DFT results

Within hybrid DFT (HSE06), an N vacancy near the interface of SiO$_{2}$ on Si$_{3}$N$_{4}$ (0.3 Å into the amorphous Si3N4 from interface 2, at a site bonded to 3 Si) (remark: one site in one model; a metastable level; this method missed its lab check; includes rebonding) is found to have an energy of the vertical 0 → +1 charge transition level measured from the valence band edge of amorphous Si$_{3}$N$_{4}$ of 0.32 eV, a relaxation energy after the vertical transition from charge 0 to +1 of 3.00 eV and a ΔQ (+1/0) of 7.0 amu^½ Å.